DFT results

With LDA, we obtain for MgCd2ZnTe4 in Cm a harmonic average of the effective mass of holes over crystal directions of 0.191 m₀.
With revPBE, we obtain for orthorhombic AlGaPSb in Pmm2 a harmonic average of the effective mass of holes over crystal directions of 0.173 m₀.